DFT results

r2SCAN predicts that Cr4 K1 O8(1 1 0) surface [I4/m] has a surface energy per unit area of 0.93 J/m^2.